Computed values

scandium zirconium fluoride ScZrF6 in Fm-3m / DFT (r2SCAN) / number of 3d electrons per scandium atom in filled states 1.1 / Sc 3d-band center vs. E_F (occupied states) -7.15 eV / number of 4d electrons per zirconium atom in filled states 1.8 / Zr 4d-band center vs. E_F (occupied states) -6.47 eV / number of 2p electrons per fluorine atom in filled states 5.6 / F 2p-band center vs. E_F (occupied states) -8.69 eV
Sc-Ga-Al compound Sc2GaAl2 in P4/mbm / DFT (r2SCAN) / average partial charge on scandium by Bader partitioning 1.39 e / average partial charge on gallium by Bader partitioning -1.75 e / average partial charge on aluminum by Bader partitioning -0.51 e
C8H18S2Te in C2/c / r²SCAN+rVV10 / E_above_hull 34 meV per atom / cohesion energy 4.04 eV/atom / density ρ 1.75 g/cm^3 / energy of formation including the spin-orbit interaction -0.165 eV/atom
Mg-Sn-Bi compound Mg4SnBi in C2/m / DFT (r2SCAN) / number of 5s electrons per tin atom in filled states 1.7 / Sn 5s-band center vs. E_F (occupied states) -8.60 eV / number of 5p electrons per tin atom in filled states 4.5 / Sn 5p-band center vs. E_F (occupied states) -3.21 eV / number of 6s electrons per bismuth atom in filled states 1.9 / Bi 6s-band center vs. E_F (occupied states) -12.09 eV
NiAl2GeO6 in R3 / r²SCAN+U shifted to the HSE06 gap / long-wavelength refractive index 1.85 / clamped-ion dielectric permittivity ε(∞) 3.42 / refractive index n (λ = 589 nm) 1.87 / birefringence Δn at long wavelengths 0.014 / Δn at 589 nm 0.014 / V_d 56
Ba-Rh-Zn compound BaRhZn3 in Imma / DFT (r2SCAN) / plasma energy 3.32 eV / square root of the mean-square Fermi velocity 4.89 ×10⁵ m/s / resistivity–mean free path product (ρλ) 23.3 ×10⁻¹⁶ Ω m² / ħω_p,min 2.86 eV / maximum plasma energy ħω_p 3.89 eV / ρλ along the most favorable axis 17.4 ×10⁻¹⁶ Ω m²
Sr4InAl in P-1 / DFT (r2SCAN) / strontium 4d density of states at the Fermi energy per eV per strontium atom 0.28 / indium 5s density of states at the Fermi energy per eV per indium atom 0.009 / indium 5p density of states at the Fermi energy per eV per indium atom 0.59 / aluminum 3p density of states at the Fermi energy per eV per aluminum atom 0.56
Mn3Sn(PO4)6 in P1 / r²SCAN+U / shortest P–O distance 1.51 Å / shortest Mn–O distance 1.83 Å / shortest Sn–O distance 2.00 Å